When YMg3Rh in P21/m is calculated with DFT (r2SCAN), the Y 4d partial density of states at the Fermi level per eV per Y atom is 0.68 and the Rh 4d partial density of states at the Fermi level per eV per Rh atom is 0.28.
We ran DFT (r2SCAN) on La<sub>2</sub>Pd<sub>3</sub>Ga<sub>4</sub>Si in P-4m2 and found that its La 5d partial density of states at the Fermi level per eV per La atom is 0.90, its La 4f partial density of states at the Fermi level per eV per La atom is 0.094, its Pd 4d partial density of states at the Fermi level per eV per Pd atom is 0.23, its Ga 4s partial density of states at the Fermi level per eV per Ga atom is 0.058, its Ga 4p partial density of states at the Fermi level per eV per Ga atom is 0.52 and its Si 3p partial density of states at the Fermi level per eV per Si atom is 0.24.
When Rh<sub>2</sub>IrO<sub>6</sub> in P4<sub>2</sub>/mnm is calculated with DFT (r2SCAN), the Rh 4d partial density of states at the Fermi level per eV per Rh atom is 0.55, the Ir 5d partial density of states at the Fermi level per eV per Ir atom is 0.96 and the O 2p partial density of states at the Fermi level per eV per O atom is 0.31.
When Y<sub>4</sub>Ga<sub>12</sub>Ge in Im-3m is calculated with DFT (r2SCAN), the Y 4d partial density of states at the Fermi level per eV per Y atom is 0.87, the Ga 4s partial density of states at the Fermi level per eV per Ga atom is 0.093, the Ga 4p partial density of states at the Fermi level per eV per Ga atom is 0.36, the Ge 4s partial density of states at the Fermi level per eV per Ge atom is 0.31 and the Ge 4p partial density of states at the Fermi level per eV per Ge atom is 0.10.
When Zr<sub>2</sub>FeCu in P4/mmm is calculated with DFT (r2SCAN), the Zr 4d partial density of states at the Fermi level per eV per Zr atom is 0.85, the Fe 3d partial density of states at the Fermi level per eV per Fe atom is 0.72 and the Cu 3d partial density of states at the Fermi level per eV per Cu atom is 0.20.
We ran r2SCAN+rVV10 on TlS in R-3m and found that its Tl 6s partial density of states at the Fermi level per eV per Tl atom is 0.037, its Tl 6p partial density of states at the Fermi level per eV per Tl atom is 0.014 and its S 3p partial density of states at the Fermi level per eV per S atom is 0.075.
When Ca2LaN in P4/nmm is calculated with r2SCAN+rVV10, the Ca 3d partial density of states at the Fermi level per eV per Ca atom is 0.51, the La 5d partial density of states at the Fermi level per eV per La atom is 0.65, the La 4f partial density of states at the Fermi level per eV per La atom is 0.053 and the N 2p partial density of states at the Fermi level per eV per N atom is 0.089.
We ran DFT (r2SCAN) on Ca<sub>2</sub>MnPd<sub>3</sub>Ge<sub>4</sub> in P-4m2 and found that its Ca 3d partial density of states at the Fermi level per eV per Ca atom is 0.29, its Mn 3d partial density of states at the Fermi level per eV per Mn atom is 0.47, its Pd 4d partial density of states at the Fermi level per eV per Pd atom is 0.27, its Ge 4s partial density of states at the Fermi level per eV per Ge atom is 0.050 and its Ge 4p partial density of states at the Fermi level per eV per Ge atom is 0.47.
We ran DFT (r2SCAN) on LiTl in Cmce and found that its Tl 6s partial density of states at the Fermi level per eV per Tl atom is 0.075 and its Tl 6p partial density of states at the Fermi level per eV per Tl atom is 0.52.
When Rh<sub>4</sub>Al<sub>21</sub> in Cmce is calculated with DFT (r2SCAN), the Rh 4d partial density of states at the Fermi level per eV per Rh atom is 0.13 and the Al 3p partial density of states at the Fermi level per eV per Al atom is 0.16.
We ran DFT (r2SCAN) on ScCu4ZnAl2 in R-3m and found that its Sc 3d partial density of states at the Fermi level per eV per Sc atom is 1.22, its Cu 3d partial density of states at the Fermi level per eV per Cu atom is 0.11, its Zn 3d partial density of states at the Fermi level per eV per Zn atom is 0.013 and its Al 3p partial density of states at the Fermi level per eV per Al atom is 0.51.
When Ti<sub>4</sub>C<sub>3</sub>P in R-3m is calculated with DFT (r2SCAN), the Ti 3d partial density of states at the Fermi level per eV per Ti atom is 0.34, the C 2p partial density of states at the Fermi level per eV per C atom is 0.060 and the P 3p partial density of states at the Fermi level per eV per P atom is 0.16.